amorphous In-Zn-O with In:Zn = 2:1, In atom (bonded to 6 O; 2.85 Å from the defect) at interstitial H (charge +1; as a hydroxyl; nearest metals Zn at 2.4 Å, In at 2.6 Å, Zn at 2.8 Å, In at 2.9 Å and In at 2.9 Å) by r²SCAN (remark: not checked against measurements; a learned potential made the glass; without the cell's charged background, about 0.2 eV higher per unit of positive charge; with the core hole its sign may differ) -> initial-state ΔBE(In 1s) vs. the In mean in the defect-free film 0.00 eV, initial-state indium 1s core-electron binding energy minus that of the same atom without the defect 0.30 eV
amorphous In-Ga oxide (In:Ga = 3:1), In atom (bonded to 6 O; 3.22 Å from the defect) at an O vacancy (charge +2; the missing O was bonded to 2 In and 1 Ga; nearest metals Ga at 2.0 Å, In at 2.5 Å, In at 3.0 Å, In at 3.2 Å and Ga at 3.4 Å) by r²SCAN (remark: not checked against measurements; a learned potential made the glass; includes a lasting rearrangement of the glass; without the cell's charged background, about 0.2 eV higher per unit of positive charge; with the core hole its sign may differ) -> initial-state ΔBE(In 1s) vs. the In mean in the defect-free film 0.04 eV, initial-state indium 1s core-electron binding energy minus that of the same atom without the defect 0.17 eV
amorphous In-Zn-O with In:Zn = 1:1, In atom (bonded to 5 O; 3.80 Å from the defect) at an O vacancy with one H 3.4 Å away (charge -1; as H on metal; the missing O was bonded to 3 In and 1 Zn; the metals nearest to the vacant site are Zn at 1.6 Å, In at 1.9 Å, In at 1.9 Å, In at 2.8 Å and In at 3.4 Å) by r²SCAN (remark: not checked against measurements; a learned potential made the glass; it may ionize in a larger cell; metals trap two of the electrons, and in HSE06 such forms are almost never as stable as charge +1; without the cell's charged background, about 0.2 eV higher per unit of positive charge; with the core hole its sign may differ) -> initial-state ΔBE(In 1s) vs. the In mean in the defect-free film 0.39 eV, initial-state indium 1s core-electron binding energy minus that of the same atom without the defect 0.02 eV
amorphous In-Ga-Zn oxide (In:Ga:Zn = 3:2:1), In atom (bonded to 5 O; to 6 O without the defect; 2.50 Å from the defect) at an O vacancy (charge +2; the missing O was bonded to 4 In; nearest metals In at 2.2 Å, In at 2.4 Å, In at 2.5 Å, In at 2.5 Å and In at 3.0 Å) by r²SCAN (remark: not checked against measurements; a learned potential made the glass; without the cell's charged background, about 0.2 eV higher per unit of positive charge; with the core hole its sign may differ) -> initial-state ΔBE(In 1s) vs. the In mean in the defect-free film 0.21 eV, initial-state indium 1s core-electron binding energy minus that of the same atom without the defect 0.37 eV
amorphous In-Ga-Zn-O (In:Ga:Zn = 3:1:1), In atom (bonded to 6 O; 4.00 Å from the defect) at an O vacancy holding two H (charge 0; as two H on metals; the missing O was bonded to 3 In and 1 Zn; nearest metals In at 2.1 Å, In at 2.1 Å, Zn at 2.3 Å, In at 2.5 Å and Zn at 2.9 Å) by r²SCAN (remark: not checked against measurements; a learned potential made the glass; with the core hole its sign may differ) -> initial-state ΔBE(In 1s) vs. the In mean in the defect-free film 0.11 eV, initial-state indium 1s core-electron binding energy minus that of the same atom without the defect 0.01 eV
amorphous In-Ga-Zn oxide (In:Ga:Zn = 4:1:1), In atom (bonded to 6 O; 3.60 Å from the defect) at an O vacancy (charge +2; the missing O was bonded to 3 In and 1 Ga; nearest metals Ga at 2.3 Å, In at 2.6 Å, In at 2.6 Å, In at 2.6 Å and Zn at 2.7 Å) by r²SCAN (remark: not checked against measurements; a learned potential made the glass; without the cell's charged background, about 0.2 eV higher per unit of positive charge; with the core hole its sign may differ) -> initial-state ΔBE(In 1s) vs. the In mean in the defect-free film -0.04 eV, initial-state indium 1s core-electron binding energy minus that of the same atom without the defect 0.10 eV
amorphous In-Ga oxide (In:Ga = 2:1), In atom (neighbours O at 2.11, 2.17, 2.23, 2.26, 2.38 and 2.61 Å; H at 1.86 Å; nearest metal Ga at 3.00 Å; 1.86 Å from the defect) at an O vacancy with one H 2.6 Å away (charge -1; as H on metal; the missing O was bonded to 2 In and 1 Ga; the metals nearest to the vacant site are In at 1.4 Å, In at 1.9 Å, Ga at 2.2 Å, In at 3.4 Å and In at 3.4 Å) by r²SCAN (remark: not checked against measurements; a learned potential made the glass; metals trap two of the electrons, and in HSE06 such forms are almost never as stable as charge +1; without the cell's charged background, about 0.2 eV higher per unit of positive charge; with the core hole its sign may differ) -> initial-state ΔBE(In 1s) vs. the In mean in the defect-free film -0.24 eV, initial-state indium 1s core-electron binding energy minus that of the same atom without the defect 0.05 eV
amorphous In-Ga-O with In:Ga = 1:1, In atom (bonded to 4 O; to 5 O without the defect; 2.20 Å from the defect) at an O vacancy holding one H (charge +1; as H on metal; the missing O was bonded to 2 In and 1 Ga; nearest metals Ga at 1.7 Å, In at 2.2 Å, In at 2.3 Å, In at 3.6 Å and In at 3.7 Å) by r²SCAN (remark: not checked against measurements; a learned potential made the glass; without the cell's charged background, about 0.2 eV higher per unit of positive charge; with the core hole its sign may differ) -> initial-state ΔBE(In 1s) vs. the In mean in the defect-free film 0.67 eV, initial-state indium 1s core-electron binding energy minus that of the same atom without the defect 0.38 eV
amorphous In-Zn-O with In:Zn = 5:1, In atom (bonded to 5 O; 2.69 Å from the defect) at interstitial H (charge +1; as a hydroxyl; nearest metals Zn at 2.3 Å, Zn at 2.3 Å, In at 2.5 Å, In at 2.6 Å and In at 2.7 Å) by r²SCAN (remark: not checked against measurements; a learned potential made the glass; without the cell's charged background, about 0.2 eV higher per unit of positive charge; with the core hole its sign may differ) -> initial-state ΔBE(In 1s) vs. the In mean in the defect-free film 0.10 eV, initial-state indium 1s core-electron binding energy minus that of the same atom without the defect 0.10 eV
amorphous In-Ga-Zn-O (In:Ga:Zn = 5:1:6), In atom (bonded to 5 O and 1 H; to 5 O without the defect; 1.90 Å from the defect) at interstitial H (charge -1; as H on metal; nearest metals In at 1.8 Å, In at 1.9 Å, In at 2.8 Å, Ga at 3.1 Å and In at 3.5 Å) by r²SCAN (remark: not checked against measurements; a learned potential made the glass; usually not the lowest form at this charge; includes a lasting rearrangement of the glass; without the cell's charged background, about 0.2 eV higher per unit of positive charge; with the core hole its sign may differ) -> initial-state ΔBE(In 1s) vs. the In mean in the defect-free film -0.35 eV, initial-state indium 1s core-electron binding energy minus that of the same atom without the defect -0.73 eV
glassy In2O3, In atom (with a share of the trapped electrons; neighbours O at 2.06, 2.14, 2.15, 2.24 and 2.28 Å; nearest metal In at 3.04 Å; 2.02 Å from the defect) at an O vacancy (charge 0; the missing O was bonded to 4 In; nearest metals In at 1.9 Å, In at 2.0 Å, In at 2.4 Å, In at 2.5 Å and In at 3.6 Å) by r²SCAN (remark: not checked against measurements; a learned potential made the glass; it may ionize in a larger cell; with the core hole its sign may differ) -> initial-state ΔBE(In 1s) vs. the In mean in the defect-free film 0.01 eV, initial-state indium 1s core-electron binding energy minus that of the same atom without the defect 0.31 eV
amorphous In-Zn-O with In:Zn = 1:2, In atom (bonded to 6 O; to 5 O without the defect; 2.66 Å from the defect) at interstitial H (charge +1; as a hydroxyl; nearest metals Zn at 2.3 Å, Zn at 2.5 Å, In at 2.7 Å, In at 2.7 Å and In at 2.7 Å) by r²SCAN (remark: not checked against measurements; a learned potential made the glass; without the cell's charged background, about 0.2 eV higher per unit of positive charge; with the core hole its sign may differ) -> initial-state ΔBE(In 1s) vs. the In mean in the defect-free film -0.20 eV, initial-state indium 1s core-electron binding energy minus that of the same atom without the defect 0.18 eV
amorphous In-Ga-Zn-O (In:Ga:Zn = 2:3:1), In atom (bonded to 5 O; 2.60 Å from the defect) at an O vacancy with one H 2.5 Å away (charge -1; as H on metal; the missing O was bonded to 2 In, 1 Ga and 1 Zn; the metals nearest to the vacant site are In at 1.6 Å, Ga at 1.7 Å, Zn at 2.3 Å, In at 2.6 Å and In at 3.5 Å) by r²SCAN (remark: not checked against measurements; a learned potential made the glass; metals trap two of the electrons, and in HSE06 such forms are almost never as stable as charge +1; without the cell's charged background, about 0.2 eV higher per unit of positive charge; with the core hole its sign may differ) -> initial-state ΔBE(In 1s) vs. the In mean in the defect-free film 0.00 eV, initial-state indium 1s core-electron binding energy minus that of the same atom without the defect -0.07 eV